Computed values

Within r2SCAN+rVV10, Ag2CdSnSe2S2 (Fmm2) is found to have an elastic stiffness constant C11 of 77.4 GPa, an elastic stiffness constant C12 of 37.9 GPa, an elastic stiffness constant C13 of 48.6 GPa, an elastic stiffness constant C22 of 84.1 GPa, an elastic stiffness constant C23 of 53.4 GPa and an elastic stiffness constant C33 of 68.9 GPa.
Within r2SCAN, Ta2CrRu (P4/mmm) is found to have an elastic stiffness constant C11 of 474 GPa, an elastic stiffness constant C12 of 151 GPa, an elastic stiffness constant C13 of 149 GPa, an elastic stiffness constant C33 of 475 GPa, an elastic stiffness constant C44 of 84.2 GPa and an elastic stiffness constant C66 of 92.1 GPa.